DFT results

| Compound | Space group | System | Method | Remark | Formation energy [eV] |
|---|---|---|---|---|---|
| monoclinic Sc5ZrP6 | C2/m, monoclinic | neutral Zr antisite on the Sc site (Zr_{Sc}) (site 2 of 3), 36 atoms per supercell, pure elements as reference | PET-OMat-S (machine-learned potential) | - | 0.2 |
| YPt2Cu2 | I4/mmm | neutral Pt vacancy, 25-atom cell, from the pure elements | HSE06 | doubtful: it includes the strain energy of another functional's geometry | 1.5 |
| SrAu3Ag2 | P6/mmm | neutral Ag-on-Au antisite, 36-atom cell, from the pure elements | r2SCAN | - | 0.3 |
| rhombohedral Pt3Au | R-3m, rhombohedral | neutral interstitial C atom (C_{i}), Pt-rich limit, 36-atom supercell | PET-OMat-S (machine-learned potential) | - | 1.3 |
| trigonal HfV3Al2C2 | P3m1, trigonal | neutral vanadium vacancy (Vac_{V}) (site 3 of 3), 32 atoms per supercell, pure elements as reference | SCAN+rVV10 | doubtful: it includes the strain energy of another functional's geometry | 3.9 |
| trigonal Ba6GaSb2 | P31m, trigonal | neutral Ga antisite on the Sb site (Ga_{Sb}), 27 atoms per supercell, pure elements as reference | PET-OMat-S (machine-learned potential) | - | 1.9 |
| tetragonal V2CoGa | P4/mmm, tetragonal | neutral Ga vacancy (Vac_{Ga}), 32 atoms per supercell, pure elements as reference | PBEsol | - | 3.3 |
| monoclinic Mg2CdHg4Te7 | Cm, monoclinic | neutral Te vacancy (V_{Te}) (site 7 of 7), 42 atoms per supercell, pure elements as reference | WC | doubtful: it includes the strain energy of another functional's geometry | 3.5 |